{"formula": "lithium niobate-type magnesium titanate", "case": "uniaxial strain ∥ [0001]: -1.5%", "xc": "DFT (r2SCAN)", "elastic strain energy [meV atom⁻¹]": 1.913, "longitudinal stress in uniaxial tension (+) or compression (−) [GPa]": -3.695}